Task: estimate the one-shot HSE06 on r²SCAN+rVV10 orbitals and geometries result for an unsupported (011) nanosheet comprising 8 cationic layers of m-HfO₂ (P21/c) (with 3 adsorbed H₂O per face in a 37 Å² surface unit cell) (remark: not checked against measurements; sensitive to the arrangement of H; the k-mesh can miss a band edge).
Answer: IP (average of both sides) 6.67 eV, electron affinity averaged over both surfaces 0.80 eV and calculated electronic band gap (counting any surface states) 5.88 eV

Task: estimate the one-shot HSE06 on r²SCAN+rVV10 orbitals and geometries result for an unsupported 8-cation-layer (110) slab cleaved from ferroelectric o-Hf₀.₅Zr₀.₅O₂ (Pca21) (polar axis along c, alternating Hf and Zr planes, 5 H₂O adsorbed per 37 Å² surface cell on each side) (remark: this method missed its lab check; some molecules are loosely bound and turn easily; sensitive to the arrangement of H; the k-mesh can miss a band edge).
Answer: bulk-referenced ionization potential (average of the two surfaces) 6.50 eV

Q: What does one-shot HSE06 on r²SCAN+rVV10 orbitals and geometries give for a free-standing (101) slab of tetragonal (P42/nmc) ZrO₂ with 5 cation layers (bare slab, lateral cell dimensions optimized, areas based on the original cut, indices in the 3.6 × 3.6 × 5.2 Å basis) (remark: this method missed its lab check; the k-mesh can miss a band edge)?
A: The bulk-referenced ionization potential (average of the two surfaces) is 8.44 eV.